Calculations on Niᵢ in t-zirconium oxide with HSE06 (remark: further charges may be stable) yield a transition level ε(+/0) measured from the VBM of 4.86 eV and a transition level ε(+/0) measured down from the CBM of 0.86 eV.